Calculations on Ca/Zr co-doped BaTiO₃ perovskite (2 Ca replacing Ba and 2 Zr replacing Ti per 8 f.u.) (one SQS configuration, stress-free cell, SG Cm, axes ordered a ≤ b ≤ c (pseudocubic), single domain, 0 K, fixed strain) with r²SCAN+rVV10 with PBEsol's Born charges and ε∞ (remark: this method missed its lab check; the field probably drives it into or near another form; the cell is polar, so this may be a frozen ferroelectric's response; its symmetry isn't settled) yield a secant permittivity along b between ±1 MV/cm of 148, an induced polarisation along the b axis at 1 MV/cm, in the stiffer sense of 4.53 μC/cm², a b-axis energy storage density (ESD) at 1 MV/cm in the stiffer sense of 2.18 J/cm³, a change in polarization on applying 1 MV/cm along the softer of the ±b directions of 21.49 μC/cm² and a stored energy density ∫E dP from 0 to 1 MV/cm along b, on the softer side of the P–E curve of 12.97 J/cm³.
Calculations on one impact of a neutral 5 eV H atom on clean monoclinic HfO₂(-111) surface (target at 0 K, bombarded at normal incidence, line of incidence 0.80 Å from O (1.2 Å below the surface) and 1.59 Å from Hf (1.2 Å below), depth zero at the highest host atom, negative on the vacuum side) with r²SCAN molecular dynamics (remark: one trajectory, not a mean) yield a depth of the projectile at t = 235.2 fs of 3.22 Å.
With HSE06, we obtain for the P_Ge-Sb_Si complex in zinc blende SiGe (an ordered alloy, charge +1, spin 1/2, about C3v symmetry, nucleus: Sb with 3 Ge at 2.61 Å and 1 P at 2.76 Å, part of the defect, 2.76 Å from the atom with the most spin) a f-projected spin magnetization within the atom's PAW sphere of 0.001 electrons.
With RPBE, we obtain for Sn at the Σ5 (001) twist grain boundary in fcc Rh (one solute atom per 0.72 nm²) (remark: only its sign in r2SCAN was checked against measurements) a free-surface minus interface segregation energy per solute atom (Rice-Wang, negative = embrittling), with the most stable site on either fracture surface of -0.81 eV.
With r²SCAN+rVV10, we obtain for the reaction Si2H6(g) → SiH3* + SiH3* (dissociative adsorption; SiH3 goes to the In atom and SiH3 to the As atom) at a threefold atom at the trench's edge and the dimer atom that it bears (bare In and bare As) on adsorbate-free InAs(001)-β2(2×4) (2.96 nm² simulation cell) a transition-state interatomic distance of the Si–In bond made in the reaction of 3.18 Å, a transition-state interatomic distance of the Si–As bond made in the reaction of 2.46 Å, a transition-state interatomic distance of the Si–Si bond broken in the reaction of 2.66 Å and a lower limit of the transition-state imaginary frequency of 110 cm-1.
Calculations on *Ru(CO)₅ decomposition to *Ru(CO)₄ + *CO over the Al-terminated (100) facet of RuAl already covered by 16.1 H adatoms per nm² (periodic surface cell of 1.61 square nanometres) with harmonic transition-state theory on RPBE//rev-vdW-DF2 (remark: any barrier to entering the layer is left out; may be too fast, as any rise to the separated fragments isn't counted) yield a log10 of the reactive sticking coefficient at 300 °C, neglecting site blocking by the layer of -2.8.
Calculations on interstitial H (charge 0; as H on metal; nearest metals Zn at 1.7 Å, Zn at 1.7 Å, Zn at 2.4 Å, Zn at 2.7 Å and Zn at 2.8 Å) in non-crystalline In-Zn oxide of metal composition In:Zn = 1:5 with HSE06 (remark: not checked against measurements; a learned potential made the glass) yield a ½[ε(q+1/q) − ε(q/q−1)], positive if this form is never stable, counting only the hydride at -1 of 2.04 eV.
With transition-state theory with Eckart tunneling on PBE0-D3(BJ)//ωB97X-D3(BJ), we obtain for the ligand-exchange pathway from Co(CH₂CHCH₂)(CO)₃ + Al(C₂H₅)₃ to Co(C₂H₅)(CO)₃ + Al(CH₂CHCH₂)(C₂H₅)₂ in the gas phase (remark: not checked against measurements; a lower saddle may exist) a log₁₀[k∞(100 °C)/(cm³ molec⁻¹ s⁻¹)] of -24.6, a log₁₀[k∞(200 °C)/(cm³ molec⁻¹ s⁻¹)] of -22.9, a log₁₀[k∞(300 °C)/(cm³ molec⁻¹ s⁻¹)] of -21.7 and a log₁₀[k∞(400 °C)/(cm³ molec⁻¹ s⁻¹)] of -20.9.
With r²SCAN+rVV10, we obtain for 1L-TiOI₂ in the NbOI₂-type phase (geometry optimization started from a polar phase) a M–O chain-axis lattice parameter of 3.810 Å, a lattice constant along the halogen-bridged axis of 7.812 Å and a metal dimerisation, long minus short metal-metal distance across the halogen bridges of 0.001 Å.
With HSE06, we obtain for an O vacancy plus S close to the interface between amorphous Al₂O₃ and β-phase Ga₂O₃(-201) (1.1 angstroms inside the Al₂O₃ (amorphous) from interface 1) (remark: one site in one model; a metastable level; the passivant doesn't stay bonded at the defect; includes a wider rearrangement of the stack; its depth differs with its charge; this method missed its lab check) a (+6/+5) defect level above EV of β-Ga₂O₃ of 2.74 eV.
Calculations on an O atom (neighbours Ga at 1.85 Å (which has 5 O), Zn at 1.93 Å (4 O), Zn at 2.02 Å (4 O)) in non-crystalline Ga-Zn oxide of metal composition Ga:Zn = 2:1 (quenched structure 5, no defects, broadening of 1 eV, energy axis shifted so the ZnO peak matches experiment) with LAK with a full core hole on r²SCAN geometries (remark: such values missed their lab check; a learned potential made the glass) yield an oxygen K-edge XAS onset (0.25 Mb cross-section threshold) of 531.98 eV, an O K-edge XAS centroid (528–548 eV) of 538.43 eV, an O K-edge XAS peak position (1st of 3 peaks) of 534.1 eV, an absorption peak position E_peak at the O K edge (peak 2 of 3) of 539.9 eV and a position of the 3rd of 3 oxygen K-edge X-ray absorption peaks of 543.4 eV.
Calculations on a recoiling B atom in BN (hexagonal BN structure, bonded to 3 N, 192-atom cell at 0 K, at r2SCAN+rVV10's lattice, kicked about 3° off [11-20], 33° from pointing at a bonded neighbour, on a line that passes 0.1 Å from the B atom 2.5 Å ahead, one trajectory after a recoil of 81 eV) with r²SCAN molecular dynamics yield a recoil atom displacement after 22.48 fs of 1.75 Å, a recoil atom displacement after 34.98 fs of 1.32 Å, a recoil atom displacement after 51.52 fs of 0.74 Å, a recoil atom displacement after 76.46 fs of 0.62 Å, a recoil atom displacement after 114.05 fs of 0.56 Å and a recoil atom displacement after 170.71 fs of 0.34 Å.